Computed values

crystal	symmetry	method	theoretical band-gap energy [eV]
magnesite (MgCO3)	R-3c	HSE06 hybrid DFT	7.19